Simulation summary

Q: What does r2SCAN+rVV10 give for initially bare NiSi(010), in the setting Pnma, whose b is the shortest axis, after adsorbing 10.6 Br per nm² (1.13 nm² cell) (remark: a rebuilt layer, which a real surface needn't reach; from a provisional projection; the starting surface has a lower form)?
A: The ICOHP(Br-Si), mean for added Br bonded to 1 Si is -6.14 eV and the mean Br-Si bond order (ICOBI) for added Br bonded to 1 Si is 0.87.

Q: What does r2SCAN+rVV10 give for initially bare Si0.5Ge0.5(100), with buckled dimers (p(2×2)), after adsorbing 3.3 Br per nm² (surface unit cell of 1.23 nm²) (remark: from a provisional projection; one random arrangement of the alloy)?
A: The ICOHP(Br-Si), mean for added Br bonded to 1 Si is -6.14 eV and the mean Br-Si bond order (ICOBI) for added Br bonded to 1 Si is 0.90.